First-principles data

At the RPBE on rescaled r2SCAN geometries level, a free-standing wire, 0.99 nm across and running along [111], of gold (Fm-3m, #225) (31 atoms per unit cell, T = 300 K, transport along the wire axis) (remark: not checked against measurements) shows a ballistic conductance of 7.56 G₀, a Sharvin conductance per unit area of 0.742 ×10¹⁵ S/m², a ballistic conductance per area normalized to the bulk value of 0.908 and a fraction of bulk conductivity at the same constant scattering time of 0.536. According to RPBE on rescaled r2SCAN geometries, a free-standing 1.07 nm diameter [0001] nanowire of TaN (P-6m2) (24 atoms per repeat, as Ta12N12, 300 K, current along the wire) (remark: not checked against measurements; functionals differ widely on its moments; another spin state competes) has a ballistic-limit conductance (chemical potential shift Δμ = -0.2 eV) of 7.74 G₀, a ballistic-limit conductance (chemical potential shift Δμ = -0.1 eV) of 10.1 G₀, a ballistic-limit conductance (chemical potential shift Δμ = +0.1 eV) of 9.34 G₀ and a ballistic-limit conductance (chemical potential shift Δμ = +0.2 eV) of 8.63 G₀. According to PBEsol + non-self-consistent spin-orbit coupling on rescaled r2SCAN geometries, a free-standing wire, 0.47 nm across and running along [110], of molybdenum disilicide (I4/mmm, #139) (wire stoichiometry Mo2Si4, 6 atoms in the 1D unit cell, temperature 300 K, axial current flow) (remark: not checked against measurements; partly reconstructed from the ideal cut; functionals differ widely on its moments; its moments gain little, and may vanish with more k-points; very sensitive to the Fermi level) has a ballistic-limit conductance (chemical potential shift Δμ = -0.2 eV) of 2.96 G₀, a ballistic-limit conductance (chemical potential shift Δμ = -0.1 eV) of 2.66 G₀, a ballistic-limit conductance (chemical potential shift Δμ = +0.1 eV) of 1.01 G₀ and a ballistic-limit conductance (chemical potential shift Δμ = +0.2 eV) of 1.12 G₀. According to RPBE on rescaled r2SCAN geometries, a free-standing wire, 0.55 nm across and running along [001], of titanium disilicide (Cmcm, #63) (wire stoichiometry Ti2Si4, 6 atoms in the 1D unit cell, temperature 300 K, axial current flow) (remark: not checked against measurements) has a ballistic conductance of 2.49 G₀, a Sharvin conductance per unit area of 0.793 ×10¹⁵ S/m², a ballistic conductance per area normalized to the bulk value of 2.17, a fraction of bulk conductivity at the same constant scattering time of 1.90 and a majority-spin fraction of the ballistic conductance of 80 %. According to RPBE on rescaled r2SCAN geometries, a free-standing wire, 0.47 nm across and running along [110], of titanium aluminide (P4/mmm, #123) (indices of the four-atom cell, 3 atoms per repeat, as Al2Ti, 300 K, current along the wire) (remark: not checked against measurements; the relaxation wasn't fully converged) has a ballistic conductance of 2.68 G₀, a Sharvin conductance per unit area of 1.18 ×10¹⁵ S/m², a ballistic conductance per area normalized to the bulk value of 1.41, a fraction of bulk conductivity at the same constant scattering time of 1.72 and a majority-spin fraction of the ballistic conductance of 62 %. According to PBEsol + non-self-consistent spin-orbit coupling on rescaled r2SCAN geometries, a free-standing 0.47 nm diameter [100] nanowire of RuSi (Pm-3m) (4 atoms per repeat, as Ru2Si2, 300 K, current along the wire) (remark: not checked against measurements) has a ballistic conductance of 3.43 G₀, a Sharvin conductance per unit area of 1.57 ×10¹⁵ S/m², a ballistic conductance per area normalized to the bulk value of 3.58 and a fraction of bulk conductivity at the same constant scattering time of 1.44. According to RPBE on rescaled r2SCAN geometries, a free-standing wire, 0.44 nm across and running along [111], of ruthenium aluminide (Pm-3m, #221) (wire stoichiometry Al3Ru3, 6 atoms in the 1D unit cell, temperature 300 K, axial current flow) (remark: not checked against measurements) has a ballistic-limit conductance (chemical potential shift Δμ = -0.2 eV) of 3.73 G₀, a ballistic-limit conductance (chemical potential shift Δμ = -0.1 eV) of 2.36 G₀, a ballistic-limit conductance (chemical potential shift Δμ = +0.1 eV) of 1.46 G₀ and a ballistic-limit conductance (chemical potential shift Δμ = +0.2 eV) of 1.88 G₀. According to r2SCAN, a free-standing 0.45 nm diameter [0001] nanowire of Pd2Si (P-62m) (4 atoms per repeat, as Pd2Si2, 300 K, current along the wire) (remark: not checked against measurements; partly reconstructed from the ideal cut; gapped, so only thermal carriers conduct and the value is very unsure; another spin state competes) has a ballistic conductance of 0.0004 G₀, a Sharvin conductance per unit area of 0.0002 ×10¹⁵ S/m², a ballistic conductance per area normalized to the bulk value of 0.0004 and a fraction of bulk conductivity at the same constant scattering time of 0.0001. At the RPBE on rescaled r2SCAN geometries level, a free-standing wire, 1 nm across and running along [100], of iridium (Fm-3m, #225) (21 atoms per unit cell, T = 300 K, transport along the wire axis) (remark: not checked against measurements) shows a ballistic conductance of 8.52 G₀, a Sharvin conductance per unit area of 0.832 ×10¹⁵ S/m², a ballistic conductance per area normalized to the bulk value of 0.414 and a fraction of bulk conductivity at the same constant scattering time of 0.187. According to r2SCAN on rescaled PBEsol geometries, a free-standing wire, 0.46 nm across and running along [110], of cobalt aluminide (Pm-3m, #221) (wire stoichiometry Al3Co3, 6 atoms in the 1D unit cell, temperature 300 K, axial current flow) (remark: not checked against measurements; partly reconstructed from the ideal cut) has a ballistic-limit conductance (chemical potential shift Δμ = -0.2 eV) of 1.99 G₀, a ballistic-limit conductance (chemical potential shift Δμ = -0.1 eV) of 1.71 G₀, a ballistic-limit conductance (chemical potential shift Δμ = +0.1 eV) of 0.885 G₀ and a ballistic-limit conductance (chemical potential shift Δμ = +0.2 eV) of 1.71 G₀. At the PBEsol on rescaled r2SCAN geometries level, a free-standing wire, 0.86 nm across and running along [110], of rhodium silicide (P2_13, #198) (wire stoichiometry Rh15Si15, 30 atoms in the 1D unit cell, temperature 300 K, axial current flow) (remark: not checked against measurements; functionals differ widely on its moments; the k-mesh may miscount a channel) shows a ballistic-limit conductance (chemical potential shift Δμ = -0.2 eV) of 1.52 G₀, a ballistic-limit conductance (chemical potential shift Δμ = -0.1 eV) of 0.846 G₀, a ballistic-limit conductance (chemical potential shift Δμ = +0.1 eV) of 0.884 G₀ and a ballistic-limit conductance (chemical potential shift Δμ = +0.2 eV) of 1.46 G₀. According to r2SCAN, a free-standing 1.24 nm diameter [0001] nanowire of Os (P63/mmc) (37 atoms per repeat, 300 K, current along the wire) (remark: not checked against measurements; magnetic here, unlike the bulk, perhaps spuriously; functionals differ widely on its moments; the k-mesh may miscount a channel) has a ballistic-limit conductance (chemical potential shift Δμ = -0.2 eV) of 13.1 G₀, a ballistic-limit conductance (chemical potential shift Δμ = -0.1 eV) of 11.2 G₀, a ballistic-limit conductance (chemical potential shift Δμ = +0.1 eV) of 10.2 G₀ and a ballistic-limit conductance (chemical potential shift Δμ = +0.2 eV) of 11.2 G₀. At the PBEsol on rescaled r2SCAN geometries level, a free-standing wire, 0.6 nm across and running along [2-1-10], of tungsten carbide (P-6m2, #187) (wire stoichiometry W4C4, 8 atoms in the 1D unit cell, temperature 300 K, axial current flow) (remark: not checked against measurements) shows a ballistic conductance of 4.28 G₀, a Sharvin conductance per unit area of 1.17 ×10¹⁵ S/m², a ballistic conductance per area normalized to the bulk value of 3.85 and a fraction of bulk conductivity at the same constant scattering time of 3.88. According to r2SCAN, a free-standing wire, 0.63 nm across and running along [111], of titanium nitride (Fm-3m, #225) (wire stoichiometry Ti12N12, 24 atoms in the 1D unit cell, temperature 300 K, axial current flow) (remark: not checked against measurements; magnetic here, unlike the bulk, perhaps spuriously) has a ballistic conductance of 2.48 G₀, a Sharvin conductance per unit area of 0.620 ×10¹⁵ S/m², a ballistic conductance per area normalized to the bulk value of 0.471, a fraction of bulk conductivity at the same constant scattering time of 0.229 and a majority-spin fraction of the ballistic conductance of 40 %. According to PBEsol + non-self-consistent spin-orbit coupling on rescaled r2SCAN geometries, a free-standing wire, 1.21 nm across and running along [2-1-10], of ruthenium (P6_3/mmc, #194) (23 atoms per unit cell, T = 300 K, transport along the wire axis) (remark: not checked against measurements; functionals differ widely on its moments; its moments gain little, and may vanish with more k-points) has a ballistic conductance of 20.9 G₀, a Sharvin conductance per unit area of 1.42 ×10¹⁵ S/m², a ballistic conductance per area normalized to the bulk value of 0.975 and a fraction of bulk conductivity at the same constant scattering time of 0.579. At the RPBE on rescaled r2SCAN geometries level, a free-standing 1.35 nm diameter [100] nanowire of CuAl2 (I4/mcm) (60 atoms per repeat, as Al40Cu20, 300 K, current along the wire) (remark: not checked against measurements; partly reconstructed from the ideal cut; the k-mesh may miscount a channel) shows a ballistic-limit conductance (chemical potential shift Δμ = -0.2 eV) of 8.55 G₀, a ballistic-limit conductance (chemical potential shift Δμ = -0.1 eV) of 7.66 G₀, a ballistic-limit conductance (chemical potential shift Δμ = +0.1 eV) of 8.63 G₀ and a ballistic-limit conductance (chemical potential shift Δμ = +0.2 eV) of 7.76 G₀. At the PBEsol level, a free-standing wire, 0.87 nm across and running along [2-1-10], of cobalt (P6_3/mmc, #194) (14 atoms per unit cell, T = 300 K, transport along the wire axis) (remark: not checked against measurements) shows a ballistic conductance of 10.8 G₀, a Sharvin conductance per unit area of 1.42 ×10¹⁵ S/m², a ballistic conductance per area normalized to the bulk value of 1.28, a fraction of bulk conductivity at the same constant scattering time of 1.28 and a majority-spin fraction of the ballistic conductance of 42 %. At the RPBE on rescaled r2SCAN geometries level, a free-standing wire, 0.92 nm across and running along [100], of copper (Fm-3m, #225) (21 atoms per unit cell, T = 300 K, transport along the wire axis) (remark: not checked against measurements) shows a ballistic-limit conductance (chemical potential shift Δμ = -0.2 eV) of 8.12 G₀, a ballistic-limit conductance (chemical potential shift Δμ = -0.1 eV) of 9.71 G₀, a ballistic-limit conductance (chemical potential shift Δμ = +0.1 eV) of 9.45 G₀ and a ballistic-limit conductance (chemical potential shift Δμ = +0.2 eV) of 8.18 G₀. At the PBEsol on rescaled r2SCAN geometries level, a free-standing 0.59 nm diameter [100] nanowire of TiSi (Pnma) (12 atoms per repeat, as Ti6Si6, 300 K, current along the wire) (remark: not checked against measurements; partly reconstructed from the ideal cut; gapped, so only thermal carriers conduct and the value is very unsure) shows a ballistic conductance of 0.386 G₀, a Sharvin conductance per unit area of 0.111 ×10¹⁵ S/m², a ballistic conductance per area normalized to the bulk value of 0.438, a fraction of bulk conductivity at the same constant scattering time of 0.150 and a majority-spin fraction of the ballistic conductance of 67 %. At the PBEsol on rescaled r2SCAN geometries level, a free-standing wire, 0.49 nm across and running along [111], of tantalum (Im-3m, #229) (3 atoms per unit cell, T = 300 K, transport along the wire axis) (remark: not checked against measurements; functionals differ widely on its moments) shows a ballistic-limit conductance (chemical potential shift Δμ = -0.2 eV) of 3.85 G₀, a ballistic-limit conductance (chemical potential shift Δμ = -0.1 eV) of 3.27 G₀, a ballistic-limit conductance (chemical potential shift Δμ = +0.1 eV) of 3.81 G₀ and a ballistic-limit conductance (chemical potential shift Δμ = +0.2 eV) of 4.06 G₀. At the PBEsol on rescaled r2SCAN geometries level, a free-standing wire, 0.61 nm across and running along [111], of scandium trialuminide (Pm-3m, #221) (wire stoichiometry Al9Sc3, 12 atoms in the 1D unit cell, temperature 300 K, axial current flow) (remark: not checked against measurements; functionals differ widely on its moments) shows a ballistic conductance of 2.08 G₀, a Sharvin conductance per unit area of 0.560 ×10¹⁵ S/m², a ballistic conductance per area normalized to the bulk value of 1.02, a fraction of bulk conductivity at the same constant scattering time of 0.490 and a majority-spin fraction of the ballistic conductance of 26 %. At the RPBE on rescaled r2SCAN geometries level, a free-standing wire, 1.32 nm across and running along [110], of silver (Fm-3m, #225) (23 atoms per unit cell, T = 300 K, transport along the wire axis) (remark: not checked against measurements) shows a ballistic-limit conductance (chemical potential shift Δμ = -0.2 eV) of 16.9 G₀, a ballistic-limit conductance (chemical potential shift Δμ = -0.1 eV) of 16.8 G₀, a ballistic-limit conductance (chemical potential shift Δμ = +0.1 eV) of 16.8 G₀ and a ballistic-limit conductance (chemical potential shift Δμ = +0.2 eV) of 16.2 G₀. At the r2SCAN level, a free-standing wire, 0.66 nm across and running along [110], of niobium phosphide (I4_1md, #109) (wire stoichiometry Nb5P5, 10 atoms in the 1D unit cell, temperature 300 K, axial current flow) (remark: not checked against measurements; partly reconstructed from the ideal cut) shows a ballistic-limit conductance (chemical potential shift Δμ = -0.2 eV) of 3.98 G₀, a ballistic-limit conductance (chemical potential shift Δμ = -0.1 eV) of 3.97 G₀, a ballistic-limit conductance (chemical potential shift Δμ = +0.1 eV) of 3.28 G₀ and a ballistic-limit conductance (chemical potential shift Δμ = +0.2 eV) of 1.97 G₀. According to PBEsol on rescaled r2SCAN geometries, a free-standing wire, 0.57 nm across and running along [110], of rhodium aluminide (Pm-3m, #221) (wire stoichiometry Al4Rh4, 8 atoms in the 1D unit cell, temperature 300 K, axial current flow) (remark: not checked against measurements) has a ballistic-limit conductance (chemical potential shift Δμ = -0.2 eV) of 4.81 G₀, a ballistic-limit conductance (chemical potential shift Δμ = -0.1 eV) of 4.25 G₀, a ballistic-limit conductance (chemical potential shift Δμ = +0.1 eV) of 3.97 G₀ and a ballistic-limit conductance (chemical potential shift Δμ = +0.2 eV) of 4.02 G₀.